Simulation summary

| compound | symmetry | functional | result |
|---|---|---|---|
| Cl6Cu2Ga | #2 | HSE06 hybrid DFT | sizes of the largest moments within atomic spheres (Cu) 0.45 μB |
| C4KNi3O12 | #155 | HSE06 hybrid DFT | sizes of the largest moments within atomic spheres (Ni) 1.66 μB |
| Cs2F12Mg3V | #12 | HSE06 hybrid DFT | sizes of the largest moments within atomic spheres (V) 0.78 μB |
| Mg3Cr2Si3O12 | Ia-3d | HSE06 hybrid DFT | sizes of the largest moments within atomic spheres (Cr) 2.45 μB |
| BrCl4Mn2 | #43 | HSE06 hybrid DFT | sizes of the largest moments within atomic spheres (Mn) 4.12 μB |
| Cl6Cs2KRu | #225 | HSE06 hybrid DFT | sizes of the largest moments within atomic spheres (Ru) 0.76 μB |
| Ba2CuZnO4 | P4/mmm | HSE06 hybrid DFT | sizes of the largest moments within atomic spheres (Cu) 0.66 μB |
| AgF6SrZn | #15 | HSE06 hybrid DFT | sizes of the largest moments within atomic spheres (Ag) 0.64 μB |
| Na2AgCeCl8 | P-1 | HSE06 hybrid DFT | sizes of the largest moments within atomic spheres (Ag) 0.42 μB; sizes of the largest moments within atomic spheres (Cl) 0.12 μB |
| Cl6CrK2Pb | #2 | HSE06 hybrid DFT | sizes of the largest moments within atomic spheres (Cr) 3.44 μB |
| γ-Fe2O6W | - | HSE06 hybrid DFT | sizes of the largest moments within atomic spheres (Fe) 4.00 μB; sizes of the largest moments within atomic spheres (O) 0.14 μB |
| CrNb3O24P6 | #146 | HSE06 hybrid DFT | sizes of the largest moments within atomic spheres (Cr) 2.45 μB |